We ran hybrid DFT (HSE06) on N replacing O, with added F, close to the interface of the a-SiO2/a-InGaZnO4 heterostructure, model no. 2 (at a depth of 1.5 Å in amorphous InGaZnO4 from interface 1) (remark: one site in one model; not checked against measurements) and found that its binding energy (positive if bound) relative to interstitial F 7.0 Å into the amorphous InGaZnO4 (Fermi level at the CBM of amorphous InGaZnO4) is 0.49 eV.